First-principles data

| compound | case | functional | remark | desorption energy of the gaseous product [eV] |
|---|---|---|---|---|
| SiO2(101) surface in the α-cristobalite phase with a silanol number of 4.9 OH/nm² (single silanols) | etch step (*O)3SiF + HCl(g) + NH3(g) → (*O)2SiClF + *OH + NH3(g) (HCl breaking the Si-O back bond, with NH3 as the proton's relay), 1.63 nm² supercell | HSE06-D3(BJ)//r2SCAN+rVV10 with a ωB97M-V cluster correction | not checked against measurements; a better way to the gas may need less; the product is barely a minimum | 0.51 |
| OH-terminated 4H-SiC(0001) (one OH per surface Si) | reaction O-H* + SiH3(NiPr2) → O-SiH3* + HNiPr2 (first ligand exchange), surface cell area 0.98 nm² | ωB97M-V//r2SCAN+rVV10 with a CCSD(T) cluster correction | not checked against measurements; includes a rearrangement after desorption; on the hexagonally stacked one of this polytype's two terraces; the by-product is still bonded | -0.30 |